DFT results

Task: estimate the rev-vdW-DF2 result for Mo(CH3C(CH2)(CH3)N)((CH3)3CN)(N(CH3)2)2 adsorbed on Si-terminated tetragonal MoSi2(112).
Answer: nearest surface Si distance from adsorbate Mo 3.07 Å, shortest bond from adsorbate Mo to surface Mo 3.29 Å, nearest surface Si distance from adsorbate C 1.94 Å, nearest surface Si distance from adsorbate N 1.88 Å, max. C-C bond length (adsorbate) 1.56 Å and longest intra-adsorbate Mo-N bond length 2.27 Å

Task: estimate the r2SCAN+rVV10//rev-vdW-DF2 result for the reaction CH3C(CH)OH* → CH2C(CH)OH* + H* on Ru(10-15) (remark: the same calculation in rev-vdW-DF2 missed its lab check).
Answer: forward activation barrier from the adsorbed reactant 0.47 eV

Task: estimate the B3LYP-D4/C-PCM result for the fourth transition state in the aqueous cleavage of the Si-Ge bond of SiH(OH)2-GeH3 (a cluster model of SiGe) by water (3 further explicit waters, in pure water, associative path; at this point: H transfer).
Answer: d(Si–Ge) for the bond to the leaving group 4.172 Å and imaginary frequency magnitude 836 1/cm

Task: estimate the HSE06 on r2SCAN geometries result for the recoil ejection of Se from the surface of MoSe2 (monolayer) (PKA: outermost Se with 3 Se–Mo bonds to the surface, direction: outward normal, cell: 1.51 nm², temperature: 0 K) (remark: not checked against measurements).
Answer: energy to remove a neutral Se atom to infinity without relaxation 5.69 eV

Task: estimate the HSE06 on r2SCAN geometries result for a Zn atom (bonded to 4 O; 2.98 Å from the defect) at interstitial H (charge -1; as H on metal; nearest metals In at 1.8 Å, Ga at 2.3 Å, Ga at 2.7 Å, Zn at 2.8 Å and Zn at 3.0 Å) in amorphous mixed oxide of indium, gallium and zinc in the atomic proportions 4:2:3 (remark: such values missed their lab check; a learned potential made the glass; usually not the lowest form at this charge).
Answer: C_Q(⁶⁷Zn) 28.1 MHz

Q: What does LDA on PBEsol geometries give for a random distribution of Rh on the Si sublattice of rhodium silicide (space group #198) (6.2 defects per 100 lattice sites, i.e. 12% of the Si sublattice)?
A: The density of states at the Fermi level is 0.50 states/(eV atom).

Q: What does transition-state theory on rev-vdW-DF2//r2SCAN+rVV10 give for the etch step (*Si)GeH2(OH) + HF(g) → *SiH + GeH2F(OH)(g) (HF breaking the last Ge-Si back bond) on Si(111):H with one H per top Si (1.15 nm² surface cell) (remark: r2SCAN+rVV10 missed its lab check on barriers)?
A: The log10 of the rate per empty site in s⁻¹ for gas-phase reactant at 1 Torr crossing the barrier at 25 °C is -19.1, the log10 of the rate per empty site in s⁻¹ for gas-phase reactant at 1 Torr crossing the barrier at 250 °C is -9.8, the log10 of the rate per empty site in s⁻¹ for gas-phase reactant at 1 Torr crossing the barrier at 600 °C is -4.7, the log10 k (k in s⁻¹) at 25 °C, starting from the adsorbed state is -17.2, the log10 k (k in s⁻¹) at 250 °C, starting from the adsorbed state is -4.4 and the log10 k (k in s⁻¹) at 600 °C, starting from the adsorbed state is 2.4.

Q: What does rev-vdW-DF2//r2SCAN+rVV10 give for the reaction HfCl4 → HfCl3* + Cl* at a full inhibitor layer of butanethiol (bound by BuSH → C4H9S* + H*; 0.7 per nm²) on dehydrated amorphous SiO2 with 1.4 free OH groups per nm² and strained, exposed Si atoms (1.45 nm² supercell) (remark: not checked against measurements; one patch of a glass that a learned potential made; the slab has a lower form)?
A: The reaction energy to the adsorbed products, relative to the separated reactants is -0.93 eV.

Q: What does r2SCAN give for an O atom (bonded to 2 In and 1 Zn; 3.86 Å from the defect) at an O vacancy holding one H (charge -1; as H on metal; the missing O was bonded to 2 Ga and 1 Zn; nearest metals Zn at 1.6 Å, Ga at 1.8 Å, Ga at 1.9 Å, Zn at 3.2 Å and In at 3.3 Å) in amorphous InGaZnO4 (remark: such values missed their lab check; a learned potential made the glass; it may ionize in a larger cell; metals trap two of the electrons, and in HSE06 such forms are almost never as stable as charge +1)?
A: The oxygen-17 quadrupolar coupling C_Q is 3.99 MHz and the ηQ is 0.45.

Task: estimate the HSE06 result for a Ga vacancy near the interface of Al2O3 on GaN(0001) (depth 1.6 Å in GaN, interface 2 = N-polar (000-1) GaN meeting Al2O3, 4 N nearest neighbours) (remark: one site in one model).
Answer: net spin polarization N↑ − N↓ in charge state -1 2 Bohr magnetons, d_min(N–N) across the vacancy, q = -1 3.38 Å and maximum on-site spin moment from Hirshfeld partitioning, on N, charge state -1 0.78 Bohr magnetons

Task: estimate the r2SCAN+rVV10 on rescaled rev-vdW-DF2 geometries result for the CoAl(110) slab with one Sb atom substituted at the Al site 4.1 Å below its Al/Co-terminated surface (remark: the same calculation in rev-vdW-DF2 missed its lab check on pure metals; the slab may have a lower magnetic state).
Answer: energy change on replacing one aluminum atom with antimony drawn from gaseous SbH3 less 3/2 H2, the removed atom going to solid aluminum 0.99 eV

Q: What does r2SCAN+rVV10 give for (Zn, Nb) co-doped layered hexagonal GaN with 16.7% Zn and 8.33% Nb on the cation sites, layers held flat (relaxed lattice parameters and positions (zero stress), one Ga36Zn8Nb4N48 SQS, no configurational averaging) (remark: not checked against measurements)?
A: The total energy difference with respect to the wurtzite phase is 366.9 meV per formula unit.

Q: What does r2SCAN give for substitutional Ta solute on the Ag site at a coherent (111) twin boundary in elemental silver (space group #225) (remark: not checked against measurements)?
A: The segregation energy at the site closest to the fault plane (negative = bound) is 0.069 eV and the segregation energy at the lowest-energy site near the fault (negative = bound) is 0.009 eV.

Task: estimate the HSE06 result for a vacancy of O next to a vacancy of O in alpha-Al2O3 (space group R-3c) (in its lowest form at each charge) (remark: not checked against measurements).
Answer: relaxation volume in charge state +1 with the Fermi level at the valence band maximum 0.0 Å³ and Ω_rel for q = +1 with EF at the conduction-band minimum 8.2 Å³

Task: estimate the CCSD(T)//ωB97X-D3(BJ) result for the gas-phase ion-pair formation e⁻ + BF(NH2)2 → B(NH2)2⁺ + F⁻ + e⁻ (remark: not checked against measurements).
Answer: 0 K thermochemical threshold energy 9.71 eV

Q: What does r2SCAN+rVV10 give for the ligand transfer F* + SiCl4 → Cl* + SiFCl3, which hands Cl to the added Hf atom (originally bonded to 6 F) on HfF4(100) plus one HfF4 unit (1.52 nm² surface cell)?
A: The net Bader charge on the reacting Hf atom at the saddle point is 2.86 e, the net Bader charge on the reacting F atom at the saddle point is -0.82 e, the net Bader charge on the reacting Si atom at the saddle point is 3.04 e and the net Bader charge on the reacting Cl atom at the saddle point is -0.65 e.

Q: What does rev-vdW-DF2 give for the band of the symmetric N-H stretch of NH2 bonded to Si (one mode per cell) at the reacting site after the step N-H* + MoF6 → N-MoF5* + HF on β-Si3N4(0001) with 6.0 NH2 and 6.0 NH per nm² (1.5 nm² cell) (remark: such values missed their lab check in r2SCAN+rVV10; the product may have lower forms)?
A: The harmonic frequency ω is 3400 1/cm.

Task: estimate the r2SCAN result for orthorhombic antipolar ZrO2 (space group No. 61, Pbca) containing aluminum on 9.38% and vanadium on 9.38% of its cation sites (relaxed lattice parameters and positions (zero stress), one Zr26Al3V3O64 SQS, no configurational averaging) (remark: not checked against measurements; the polar phase is strongly distorted).
Answer: ΔE vs. Pca2_1 50.9 meV per formula unit

Task: estimate the HSE06 result for carbon on the beryllium site (C_Be) in bromellite (beryllia) (q = +2).
Answer: d_C–O (4 nearest O) 1.42 Å and stretching force constant between carbon and each of its 4 nearest oxygen atoms 10.9 eV/Å²

Q: What does a collision-limit estimate on PBE0-D3(BJ) give for the gas-phase reaction Rh(C5Me5)(cod) → Rh(C5Me5) + cod (cod: 1,5-cyclooctadiene) (remark: not checked against measurements)?
A: The log10(k∞,max/s⁻¹) at 200 °C is -20.0, the log10(k∞,max/s⁻¹) at 300 °C is -12.9 and the log10(k∞,max/s⁻¹) at 400 °C is -7.8.

Task: estimate the unimolecular rate theory on CCSD(T)//PBE0-D3(BJ) result for gaseous WCl6 (10 Pa in 100 Pa of N2) (remark: the same calculation in ωB97M-V missed its lab check on main-group rates; spin-orbit coupling is treated only roughly).
Answer: log10 of an upper bound on the total one-step unimolecular decomposition rate in s⁻¹ at 100 °C -9.3, log10 of an upper bound on the total one-step unimolecular decomposition rate in s⁻¹ at 200 °C -3.7, log10 of an upper bound on the total one-step unimolecular decomposition rate in s⁻¹ at 300 °C -0.4, log10 of an upper bound on the total one-step unimolecular decomposition rate in s⁻¹ at 400 °C 1.6 and temperature giving an upper bound of 0.01 s⁻¹ on the total first-order rate constant for one-step unimolecular decomposition 245 °C

Task: estimate the PBEsol result for polar orthorhombic (Pca21) ZrO2 with Ba on 3.12% of the cation sites and compensating vacancies on 1.56% of the O sites ((001) film at -2% biaxial strain, one quasi-random Zr31BaO63 cell, uniform polarization reversal with the polar and spacer layers swapping roles) (remark: the same calculation in r2SCAN+rVV10 missed its lab check; real films switch at far lower fields).
Answer: forward-switching intrinsic Ec, from the steepest gradient of the energy–polarization path 10.2 MV/cm and intrinsic Ec from the steepest slope of the path (backward) 7.4 MV/cm

Q: What does LDA on r2SCAN+rVV10 geometries give for a freestanding (101)-oriented tetragonal HfO2 (P42/nmc) thin film with a thickness of 6 cation layers (3.6 × 3.6 × 5.2 Å cell setting, bare surfaces, 2 Hf replaced by Sc in the 2nd cation layer and 1 O removed from the slab per 45 Å² cell) (remark: not checked against measurements; the doped film is only metastable)?
A: The solution energy (taking up bixbyite Sc2O3 and giving off monoclinic HfO2) is -0.078 eV per Sc and the doping-induced shift of the dopant-side vacuum level relative to the far-side vacuum level is -0.84 eV.

Q: What does ωB97X-V give for a ligand-transfer intermediate in the gas-phase reaction MoF5 + Al(CH3)2Cl → MoClF4 + Al(CH3)2F (doublet, with both the old and the new bonds)?
A: The r(Al–F) for the bond made in the reaction is 1.83 Å and the Al-F MBO (bond formed on reaction) is 0.54.

Q: What does r2SCAN+rVV10 give for one He atom in Ga2O3 glass (transition state at a single cell's bottleneck: centre to nearest atom of the empty glass 1.7 Å, ring composition 5 Ga and 5 O, shortest guest–glass separation He···O 1.98 Å) (remark: a learned potential made the glass)?
A: The guest harm. vib. freq. (highest, glass fixed) is 780 1/cm and the 2nd highest harmonic frequency from the guest-only partial Hessian is 430 1/cm.

Task: estimate the r2SCAN result for Ti substituting for Ni at the Σ3 (111)[1-10] symmetric tilt grain boundary in NiAl with the CsCl structure (one impurity atom per 0.57 nm²) (remark: not checked against measurements).
Answer: lowest segregation energy, referenced to a substitutional site in bulk NiAl (negative values favour segregation) -0.71 eV

Q: What does scalar-relativistic PBE0 give for an isolated pair of neutral Be and Y atoms (lowest electronic state found, spin-unrestricted) (remark: unlike r2SCAN's)?
A: The 2M_S at R = 1.8 Å is 3.

Task: estimate the vdW-DF2 result for B2H6 adsorbed on bare Rh(111) (coverage 1.01 per nm², reacted: split into B2H5 (on Rh) and H (on Rh), 2 B-H bonds opened).
Answer: minimum B-Rh distance between adsorbate B and surface Rh 2.22 Å

Q: What does LC-ωPBE-D3(BJ)/SMD//B3LYP-D4 with no outer waters and a literature proton hydration energy give for the aqueous equilibrium [Hf(OH)6]²⁻ + Cl⁻ + H⁺ ⇌ [HfCl(OH)5]²⁻ + H2O (remark: not checked against measurements, and ωB97M-V/SMD's mean absolute error on binding constants is 8.1 log units)?
A: The log_10 K (25 °C) is 16.7.

Q: What does HSE06 give for a carbon–hydrogen defect pair (C_O–H_i) in ordered Hf0.5Zr0.5O2 (space group #7) (polar orthorhombic phase, Hf and Zr in alternate (001) planes, charge 0, spin 1/2, on the O site with 2 Hf and 1 Zr at a mean 2.11 Å, about C1 symmetry, nucleus: Zr with 6 O at 2.05 to 2.29 Å and 1 C at 2.30 Å, 2.3 Å from the atom with the most spin) (remark: this charge is never the stable one; the isotropic part is numerically unsure by about 3 MHz; the isotropic part lacks core polarization)?
A: The isotropic hyperfine parameter a for zirconium-91 is -60.1 MHz.

Q: What does scalar-relativistic LDA give for a free pair of neutral oxygen and xenon atoms (lowest state found, referenced to the free atoms) (remark: not checked against measurements)?
A: The pair potential V(r) at r = 0.2 Å is 7890.4 eV, the pair potential V(r) at r = 0.25 Å is 4860.9 eV, the pair potential V(r) at r = 0.3 Å is 3206.4 eV, the pair potential V(r) at r = 0.35 Å is 2232.7 eV, the pair potential V(r) at r = 0.4 Å is 1603.3 eV and the pair potential V(r) at r = 0.45 Å is 1165.5 eV.

Q: What does B2GP-PLYP-D3(BJ)//ωB97X-D3(BJ) give for PCl → P + Cl (gas phase) (remark: not checked against measurements)?
A: The bond dissociation energy at 0 K is 3.27 eV.